Simulation summary

Within DFT (r2SCAN), Sn substituting for Si (4-fold site) in Ce2Si7 in Cmmm (1 in 28) is found to have a lattice constant a of 7.140 Å, a lattice constant b of 9.927 Å, a lattice constant c of 4.472 Å, a mean distance from the doped site to its 4 nearest neighbours of 2.725 Å and a change in volume per atom of 2.047 %.
Within hybrid DFT (HSE06), the (11-20) surface of Ni2Co3Ir in P3m1 (6.4 Å thick layer) is found to have a calculated band gap of 0.0 eV.
Within DFT-PBEsol, the point defect Ag_Cu (site 4 of 5) in Cu9Co4Ru in P-6m2 (3.7% Ag doping) is found to have a density of states within about 0.4 eV of the Fermi level of 0.853 states/eV per atom, a spin polarisation near the Fermi level of -45.95 %, a net spin moment of the cell of 18.53 μB and a largest spin moment on one atom of 1.648 μB.
Within DFT (r2SCAN), the neutral point defect Va_Nb (site 1 of 2) in AlZnNb4C2 in P-6m2 (simulation box of 32 atoms) is found to have a mean outward shift of the defect site's first shell of neighbours of 0.062 Å and a largest shift of a host atom of 0.104 Å.
Within HISS, the (11-20) surface of SnPb2S2Se in P-3m1 (8.4 Å thick layer) is found to have a calculated band gap of 1.8 eV.
Within r2SCAN-L, A-type samarium oxide is found to have a density of states within about 0.2 eV of the Fermi level of 1.686 states/eV per atom, a spin polarisation near the Fermi level of 100 % and a largest spin moment on one atom of 4.903 μB.
Within DFT-PBEsol, the point defect Bi_Te (next to 3 Cd and 1 Mg) in ordered Mg0.2Cd0.6Hg0.2Te in R3m (sublattice concentration 1/20) (remark: doubtful: the moment doesn't fit the electron count, so bands are partly filled on this k-mesh) is found to have a net spin moment of the cell of 0.556 μB and a largest spin moment on one atom of 0.134 μB.
The (10-10) surface of Ag6Y2Ca in P6/mmm (7.0 Å thick layer) was studied in DFT (LDA), where its work function equals 3.8 eV.
The (11-20) surface of BiSrBaAt in R3m (7.5 Å thick layer) was studied in DFT-PBEsol, where its electron affinity equals 3.0 eV.
Within rVV10, a sheet of GaS2 in P-1 (2 layers) is found to have a cleavage energy of 0.4 J/m2.
Within PET-OMAD-S (machine-learned potential), Pd8Mg in I4/mmm is found to have a volume of 15 Å³/atom.
The (11-20) surface of ordered In0.8Al0.2As0.6Sb0.4 in R3m (8.7 Å thick layer) was studied in DFT (r2SCAN), where its surface energy equals 0.5 J/m2.
A slab cut parallel to the (110) plane of RuTaZr (thickness ≈ 11 Å) was studied in hybrid DFT (HSE06), where its work function equals 4.1 eV.
A slab cut parallel to the (100) plane of Tc2P3 (thickness ≈ 10 Å) was studied in SCAN+rVV10, where its density of states within about 0.2 eV of the Fermi level equals 0.464 states/eV per atom.
The point defect Mo_Ru in PtRuTa2 in I4/mmm (sublattice concentration 1/8) was studied in hybrid DFT (HSE06), where its density of states within about 0.4 eV of the Fermi level equals 0.563 states/eV per atom.
The point defect As_Te (site 2 of 4) in ordered Hf0.75Zr0.25SeTe in P3m1 (sublattice concentration 1/12) was studied in rev-vdW-DF2, where its density of states within about 0.4 eV of the Fermi level equals 0.268 states/eV per atom.